First-principles data

HSE06 gives a Se-for-Sb substitution (Se_{Sb}) in NaBeSb in No. 194 (1 in 8) a theoretical largest eigenvalue gap in the neighborhood of the Fermi level of 1.250 eV and a theoretical energy gap between occupied and unoccupied states of 0.000 eV.